We ran r²SCAN on Mn3Co (Immm) and found that its atomic volume is 12.9 Å^3/atom.